First-principles data

lutetium silicide LuSi$_{2}$ (I4$_{1}$/amd, No. 141)
functional: PBEsol
N(E) within ~0.2 eV of E$_{F}$: 0.350 states/eV per atom

D019 WIr$_{3}$, (11$\bar{2}$0) biaxial strain, ε = +0.8%
functional: r2SCAN
N(E) within ~0.2 eV of E$_{F}$: 0.526 states/eV per atom
strain energy: 4.459 meV atom⁻¹
average in-plane normal stress (+ tensile, − compressive): 6.047 GPa